Calculated properties

formula & space group & method & magnetic moment per atom [μB/atom] \\
\hline
BaGeTeO6 & P312 & r2SCAN & 0.00 \\